Computed values

H-decorated O vacancy near the interface of amorphous Al₂O₃ on amorphous In₃GaZn₂O₈, 1.3 Å into the amorphous Al2O3 from interface 1 by DFT-HSE06 (remark: one site in one model; a nearby site is lower; a lower state of another sort isn't counted; a lower structure may be missing; the passivant doesn't stay bonded at the defect; includes a wider rearrangement of the stack; its depth differs with its charge; not checked against measurements) -> binding energy relative to interstitial H 5.8 Å into amorphous Al₂O₃, bound positive, Fermi level at the amorphous In₃GaZn₂O₈ valence band edge 1.22 eV, binding energy (positive if bound) relative to interstitial H 5.8 Å into the amorphous Al₂O₃, Fermi level at the CBM of amorphous In₃GaZn₂O₈ 1.22 eV